{"formula": "Fm-3m NaCl(100) on Fd-3m ZnAl2O4(110), fit 3", "xc": "r2SCAN+rVV10", "W_sep [J m-2]": 0.670, "d_min (film–substrate) [Å]": 2.19, "interfacial dipole [eV]": -1.60}
{"formula": "iridium(111)–ML bismuth oxybromide interface", "xc": "r2SCAN+rVV10", "work of adhesion W_adh for rigid separation [J m-2]": 0.430, "vertical separation dz at the interface [Å]": 3.10, "contact work function [eV]": 5.64, "vacuum level with the sheet relative to that without it [eV]": -0.774}
{"formula": "P3̄m1 BaMg₂Bi₂(0001) on top of I4/mmm barium orthostannate (001)", "xc": "r2SCAN+rVV10 with HSE06 band edges", "ΔEv (BaMg₂Bi₂ relative to Ba₂SnO₄) [eV]": 3.78, "ΔEc (BaMg₂Bi₂ relative to Ba₂SnO₄) [eV]": -0.0753}
{"formula": "P3̄m1 silver subfluoride (101̄0)/Fd3̄m zinc gallate (100) interface", "xc": "r2SCAN+rVV10", "d_min (film–substrate) [Å]": 1.95, "interfacial dipole [eV]": -1.68}